Computed values

Mg5Pt6In [Immm], (001)-oriented surface, 12.5 Å thin film; optPBE-vdW; density of states within about 0.2 eV of the Fermi energy: 0.397 states/eV per atom
SrPd2Bi2 [P-1], neutral point defect Pd_i, calculated in a cell of 30 atoms; DFT-PBEsol; density of states within about 0.4 eV of the Fermi energy: 0.460 states/eV per atom
In5AlP4Sb2 [Pm]; DFT (LDA) (remark: doubtful: it includes the strain energy of another functional's geometry); ΔE_f: -0.17 eV/atom
K5AuI4 [I4/mmm], (110) surface, 13.9 Å film; HSEsol; calculated lowest direct band-gap energy E_dir: 3.731 eV
HgZn7SeTe7 [Pm], neutral Hg-on-Zn antisite (site 2 of 7), 32-atom cell; DFT-HSE06; calculated largest energy gap near the Fermi level: 1.428 eV; calculated energy of the lowest unoccupied state relative to the highest occupied state: 1.428 eV
CdHg2Te3 [F222], (110)-oriented surface, 9.0 Å thin film; DFT-PBEsol; density of states within about 0.2 eV of the Fermi energy: 0.212 states/eV per atom
LaIrCoP2 [I-4m2], neutral point defect Ir_La, calculated in a cell of 25 atoms; DFT-HSE06; density of states within about 0.4 eV of the Fermi energy: 0.319 states/eV per atom
ordered Hf1.5Ti0.5VSi2Ge [Pmm2]; PET-OMat-S (machine-learned potential); average volume per atom: 16.1 Å3/atom
MnFePtNi [Imm2], neutral Pt vacancy, 32-atom cell, from the pure elements; OFR2 (remark: doubtful: it includes the strain energy of another functional's geometry); formation energy: 2.23 eV
ordered CuInSe0.5S1.5 [C2]; PBE0-1/3; enthalpy of mixing ΔH_mix from the I-42d end members CuInSe2 and CuInS2: 3.439 meV/atom
CsAuS [Cmcm], (010)-oriented surface, 8.4 Å thin film; TM; surface energy σ: 0.30 J m⁻²
half-Heusler ScNiBi, (110)-oriented surface, 10.9 Å thin film; DFT-PBEsol; work function φ: 3.84 eV
La4Zn4SiGe3 [C2]; MACE-MPA-0 (machine-learned potential); ΔE_f: -0.66 eV/atom
V7Mo2 [C2/m], (100)-oriented surface, 4.5 Å thin film; HISS; work function φ: 3.59 eV
IrCo7Ni2 [C2/m]; HISS; calculated energy gap: 0.00 eV
Hf4MnFe3 [P4/mmm], (110)-oriented surface, 11.0 Å thin film; DFT-PBEsol; work function φ: 4.39 eV
MgCdTe2 [R3m], (11-20) surface, 6.9 Å film; HSE12 (remark: doubtful: it includes the strain energy of another functional's geometry); surface energy σ: 0.32 J m⁻²
Mn3N2 (manganese(II) nitride) [I4/mmm], point defect Bi_Mn (5-fold site), on 1 of 24 sublattice sites; vdW-DF2; density of states within about 0.4 eV of the Fermi energy: 0.735 states/eV per atom; spin polarization ratio near the Fermi energy: -10.55 %; total spin moment per cell: 7.223 Bohr magnetons; maximum atom-resolved spin moment: 2.730 Bohr magnetons
UV2O6 [P-31m], Fe substituting for V, 1 in 6; DFT-PBEsol; total spin moment per cell: 13.51 Bohr magnetons; maximum atom-resolved spin moment: 3.328 Bohr magnetons
HgTlCl [P4/nmm], (100)-oriented surface, 6.5 Å thin film; WC; electron affinity (EA): 3.55 eV
MnIr3 [Pm-3m], neutral Ir vacancy, 32-atom cell, Ir-rich; PET-OMat-S (machine-learned potential); formation energy: 2.23 eV
Rb2NbCl6 [Fm-3m], point defect O_Cl, on 1 of 24 sublattice sites; r2SCAN+D3(BJ)-ATM; density of states within about 0.4 eV of the Fermi energy: 0.679 states/eV per atom
WOBr2I2 [C2/m], Te substituting for Br, 1 in 10; DFT-r2SCAN; density of states within about 0.4 eV of the Fermi energy: 0.302 states/eV per atom
Ca2BiF [P2_1/c], (001)-oriented surface, 13.8 Å thin film; DFT-r2SCAN; electron affinity (EA): 2.03 eV